{"compound": "CaMg2Pt", "space_group": "No. 62", "method": "DFT (r2SCAN)", "average volume of calcium atoms by Bader partitioning [Å³]": 15.4, "average volume of magnesium atoms by Bader partitioning [Å³]": 10.0, "average volume of platinum atoms by Bader partitioning [Å³]": 53.6}
{"compound": "Mg6Ir5Zn", "space_group": "No. 65", "method": "DFT (r2SCAN)", "average volume of magnesium atoms by Bader partitioning [Å³]": 4.9, "average volume of iridium atoms by Bader partitioning [Å³]": 26.4, "average volume of zinc atoms by Bader partitioning [Å³]": 17.8}